## Sc6Nb12C17 in P-31m, no. 162, hydrogen interstitial (H_i)
r2SCAN results
binding energy of a single interstitial H atom: 1.40 eV
lattice volume expansion due to a single hydrogen interstitial: -1.4 Å3
change in total cell magnetisation on addition of one hydrogen atom: -0.75 μB

## Zr7In3N2 in Cmmm, interstitial H
r2SCAN results
binding energy of a single interstitial H atom: 0.12 eV
lattice volume expansion due to a single hydrogen interstitial: 2.0 Å3
change in total cell magnetisation on addition of one hydrogen atom: 0.00 μB

## NiPd3 in P4/mmm, no. 123, hydrogen interstitial (H_i)
r2SCAN results
binding energy of a single interstitial H atom: 0.06 eV
lattice volume expansion due to a single hydrogen interstitial: 5.4 Å3
change in total cell magnetisation on addition of one hydrogen atom: -0.97 μB
decrease in total magnetic moment on adding one H atom: 0.97 μB

## Mg2SnSiN4 in I-42m, interstitial H
r2SCAN results
remark: in a cell of 16 atoms, may include the filling of a band
binding energy of a single interstitial H atom: -1.80 eV

## Lu5ScAl6O18 in Pmc21, interstitial H
r2SCAN results
binding energy of a single interstitial H atom: -3.42 eV
lattice volume expansion due to a single hydrogen interstitial: 5.2 Å3
change in total cell magnetisation on addition of one hydrogen atom: 1 μB

## rock-salt scandium bismuthide, hydrogen interstitial (H_i)
r²SCAN+rVV10 results
binding energy of a single interstitial H atom: -0.90 eV
lattice volume expansion due to a single hydrogen interstitial: 1.3 Å3
change in total cell magnetisation on addition of one hydrogen atom: 0.00 μB

## Ir5Si3 in Pbam, no. 55, hydrogen interstitial (H_i)
r2SCAN results
binding energy of a single interstitial H atom: -0.87 eV
lattice volume expansion due to a single hydrogen interstitial: 6.3 Å3
change in total cell magnetisation on addition of one hydrogen atom: 0.00 μB

## rhodium monoboride in P-6m2, no. 187, hydrogen interstitial (H_i)
r2SCAN results
binding energy of a single interstitial H atom: -1.21 eV
lattice volume expansion due to a single hydrogen interstitial: 3.3 Å3
change in total cell magnetisation on addition of one hydrogen atom: 0.00 μB